We ran scalar-relativistic r2SCAN on a free pair of neutral zirconium and antimony atoms (lowest state found, referenced to the free atoms) (remark: not checked against measurements; r2SCAN's free Zr atom has a configuration that isn't the lowest in CCSD(T)) and found that its interaction energy (1.8 Å apart) is 8.908 eV, its interaction energy (2 Å apart) is 2.180 eV, its interaction energy (2.2 Å apart) is -1.126 eV and its interaction energy (2.4 Å apart) is -2.304 eV.

When MoO2Cl2 on p(2×2)-O/Ir(111), 0.25 ML O in fcc hollows (molecular adsorption, coverage 0.98 nm⁻²) is calculated with vdW-DF2 (remark: not checked against measurements; a bond of the surface opens), the adsorption energy (negative if bound) is -1.39 eV.

When a 3-atom Ti cluster on bare wurtzite ZnO(10-10) (lowest form found, including any reaction with the surface) is calculated with r2SCAN+rVV10 (remark: it reacts with the surface, and a lower structure may well be missing), the shortest Ti-Ti distance within the cluster is 2.62 Å, the shortest distance to a surface O atom is 1.80 Å, the net Bader charge on the cluster is 6.10 e, the net Hirshfeld spin moment on the cluster is 0.8 μB and the adhesion energy against the free cluster frozen in this shape (positive if bound) is 17.75 eV.

We ran HSE06 on r2SCAN geometries on an O atom (bonded to 1 In, 1 Ga and 1 Zn at 1.82 to 2.07 Å) in amorphous In-Ga-Zn oxide (In:Ga:Zn = 4:2:3) (defect-free, quenched sample 3) (remark: such values missed their lab check; a learned potential made the glass) and found that its quadrupole coupling C_Q of ¹⁷O is 4.47 MHz.

When a Si_{i} center in RhSi (P2_13) is calculated with PBEsol + dilute-defect thermodynamics (remark: not checked against measurements; a host atom left its site as it relaxed; may not be converged with the cell's size), the effective formation energy at low temperature (stoichiometric crystal) is 5.24 eV.

We ran harmonic transition-state theory on r2SCAN+rVV10//rev-vdW-DF2 on the reaction TiBr3(a) → TiBr2(a) + Br(a) on Al-terminated γ-TiAl(110) (remark: the same calculation in rev-vdW-DF2 missed its lab check on barriers; the energy of spin polarization is rev-vdW-DF2's; the slab's lower magnetic state isn't used) and found that its log10 of the forward rate constant in s⁻¹ (200 °C) is 8.2, its log10 of the forward rate constant in s⁻¹ (300 °C) is 9.0, its log10 of the forward rate constant in s⁻¹ (400 °C) is 9.5 and its log10 of the backward rate constant in s⁻¹ (300 °C, per site at unit coverages) is 11.3.

When parallel-aligned 2L InSe under interlayer sliding from AbbA-BccB to AbbA-CaaC stacking (out-of-plane pressure of 0.5 GPa, stacking labeled bottom to top, anions in uppercase) is calculated with LDA (remark: not checked against measurements), the 2D elastic constant C11 of one layer is 57.5 N/m and the 2D elastic constant C12 of one layer is 16.5 N/m.

We ran rev-vdW-DF2 on an adlayer of CN on Si-terminated IrSi(011) (axes b < a < c) (1.57 nm² cell) (remark: not checked against measurements; the surface itself rearranges; at best metastable in rev-vdW-DF2; may be far too high, as forms that rebuild the surface were set aside) and found that its mean formation energy per adsorbate (13.3 per nm², against CH4(g), NH3(g) and H2(g)) is 3.37 eV.

We ran r2SCAN+rVV10 on wurtzite BeO with Mg on 25% of the cation sites (stress-free, one quasi-random Be36Mg12O48 cell) (remark: not checked against measurements) and found that its longitudinal sound speed along c at open circuit is 10.52 km/s.

When the reaction [As(OH)3] + C2H4O2 ⇌ [As(C2H3O2)(OH)2] + H2O in aqueous solution (ligand, in any protonation state: acetate) is calculated with ωB97M-V/C-PCM//B3LYP-D4 with no outer waters (remark: not checked against measurements, and ωB97M-V/SMD's mean absolute error on binding constants is 8.1 log units), the log10 of the equilibrium constant at 25 °C is -3.0.

When substitutional C on the S site in freestanding 1T-SnS2 monolayer is calculated with r2SCAN+rVV10 (remark: such values missed their lab check), the transition level above valence band (0/-1) is 1.37 eV, the transition level below conduction band (0/-1) is 0.59 eV and the transition level relative to the vacuum level (0/-1) is -5.75 eV.

We ran B2GP-PLYP-D3(BJ)//ωB97X-D3(BJ) on the gas-phase dissociation TiCl(OMe)3 → TiCl(OMe)2 + OCH3 (remark: not checked against measurements) and found that its bond dissociation energy at 0 K is 4.16 eV.

We ran PBEsol ΔSCF on r2SCAN+rVV10 geometries on a Cl atom (in ClMoO2; bonded to Mo; accepting an H bond from O) of the adsorbed product of the step O-H* + MoO2Cl2 → O-MoO2Cl* + HCl on a-InGaZnO4 (6.9 OH/nm²) (θ = 0.86 nm⁻²) (remark: its lab check passed, but had no case like this; one small patch, and a learned potential made the glass; the surface is metastable, as it has a lower form; the product may have lower forms) and found that its core-level Cl 2p3/2 binding energy (from the vacuum level of the adsorbate-free surface, calibrated to one measured line) is 204.29 eV.

We ran rev-vdW-DF2 on the reaction MoCl2* + H* → MoCl* + HCl* on Mo/Si-terminated tetragonal MoSi2(110) (remark: this method puts whole depositions too far uphill) and found that its reaction energy (each species adsorbed separately) is 1.75 eV.

We ran PBEsol on rescaled r2SCAN geometries on a freestanding (100) thin film (t = 0.52 nm) of TaAs (I4_1md) (3 ML, T = 300 K, I ∥ [001]) (remark: not checked against measurements) and found that its ballistic conductance per width is 1.36 G₀/nm, its ballistic conductance per cross-sectional area is 0.205 ×10¹⁵ S/m², its ratio to the bulk's ballistic conductance per area is 10.8 and its ratio to the bulk's conductivity (at the same constant relaxation time) is 8.31.

When the three-layer twin on (111) in InP (F-43m) (interface pair recurring every 51 Å) is calculated with TASK on r2SCAN geometries (remark: not checked against measurements), the computed band gap without the fault is 1.811 eV.